{"formula": "monoclinic Mn2As3", "sg": "C2/m, #12", "xc": "DFT (r2SCAN)", "states at the Fermi level per eV per atom of its element (Mn 3d)": 0.21, "states at the Fermi level per eV per atom of its element (As 4s)": 0.028, "states at the Fermi level per eV per atom of its element (As 4p)": 0.27}
{"formula": "orthorhombic Al4Ag11Mg9", "sg": "Cmmm, #65", "xc": "DFT (r2SCAN)", "states at the Fermi level [per eV per atom]": 0.26}
{"formula": "orthorhombic TiY2S5", "sg": "Pnma, #62", "xc": "DFT (r2SCAN)", "formation energy [eV/atom]": -2.02}
{"formula": "FeIr", "sg": "Pnma", "xc": "DFT (r2SCAN)", "states at the Fermi level [per eV per atom]": 0.76}
{"formula": "tetragonal Ga3Zn4AgSr2", "sg": "P-4m2, #115", "xc": "DFT (r2SCAN)", "volume [Å³/atom]": 20.5}
{"formula": "orthorhombic NpRb2CsO5", "sg": "Immm, #71", "xc": "hybrid DFT (HSE06)", "calculated band gap [eV]": 3.09}
{"formula": "cubic Zn2TiHf", "sg": "Fm-3m, #225", "xc": "DFT (r2SCAN)", "wavelength (dip in reflectance) [nm]": 480, "reflectance (dip in reflectance) [%]": 49}
{"formula": "orthorhombic NiCr3B3", "sg": "Cmcm, #63", "xc": "DFT (r2SCAN)", "formation energy [eV/atom]": -0.34}